Simulation summary

Within HSE06 ΔSCF on r2SCAN+rVV10 geometries, a C atom (bonded to 2 H, O and C; one of 4 alike) of intact adsorbed Zr(OEt)4 on silanol-terminated SiO2 (α-cristobalite, (101) face) with 4.9 single ≡Si–OH sites per nm² (coverage 0.61 per nm²) (remark: not checked against measurements) is found to have a core-level C 1s binding-energy shift (relative to C bonded to 2 H, O and C in gaseous Zr(OEt)4) of -0.03 eV. Within r2SCAN ΔSCF on r2SCAN+rVV10 geometries, a C atom (bonded to N and 3 C) of intact adsorbed Ta(NtBu)(NEt2)3 on amorphous Al2O3 with 7.2 OH per nm² (coverage 0.45 per nm²) (remark: not checked against measurements; one small patch, and a learned potential made the glass; the surface is metastable, as it has a lower form; at best metastable, as a reacted form is lower) is found to have a core-level C 1s binding-energy shift (relative to C bonded to N and 3 C in gaseous Ta(NtBu)(NEt2)3) of -0.50 eV, an initial-state part of the C 1s shift (relative to C bonded to N and 3 C in gaseous Ta(NtBu)(NEt2)3) of 0.11 eV and a final-state (screening) part of the C 1s shift (relative to C bonded to N and 3 C in gaseous Ta(NtBu)(NEt2)3) of -0.61 eV. Within r2SCAN ΔSCF on r2SCAN+rVV10 geometries, a C atom (in C11H19O2; bonded to H and 2 C) of reacted 2,2,6,6-tetramethyl-3,5-heptanedione (enol) (split into C11H19O2 (on Hf) and H (on O)) on OH-terminated m-HfO2(-111) (terminal OH: 2.3 nm⁻², bridging OH: 2.3 nm⁻²) (coverage 0.57 per nm²) (remark: not checked against measurements; other products may be lower) is found to have a core-level C 1s binding-energy shift (relative to C bonded to H and 2 C in gaseous Hthd) of -0.43 eV, an initial-state part of the C 1s shift (relative to C bonded to H and 2 C in gaseous Hthd) of 0.65 eV and a final-state (screening) part of the C 1s shift (relative to C bonded to H and 2 C in gaseous Hthd) of -1.08 eV. A C atom (bonded to 1 H at 1.10 Å and 3 Si at 1.86 to 1.87 Å; bonded to the added H; 1.1 Å into the 4H-SiC from the interface) at interstitial H (charge 0; spin moment 1 μB; 0.1 Å into the 4H-SiC from the interface) in a stack of 4H-SiC(1-100) with an overlayer of SiO2 was studied in PBEsol ΔSCF on HSE06 geometries (remark: atoms' shifts narrowly missed their lab check; one small model of the interface; the mean of any spin-split line), where its C 1s XPS peak shift toward higher binding energy relative to the mean line inside defect-free 4H-SiC equals 0.07 eV. A C atom (bonded to 2 H, N and C; one of 2 alike) of intact adsorbed trimethyl(pyrrolidino)silane on bare (111)-oriented copper surface (coverage 0.67 per nm²) was studied in RPBE ΔSCF on r2SCAN+rVV10 geometries (remark: not checked against measurements), where its core-level C 1s binding-energy shift (relative to C bonded to 2 H, N and C in gaseous SiMe3(NC4H8), after adding the adsorbate-free surface's work function) equals -0.92 eV.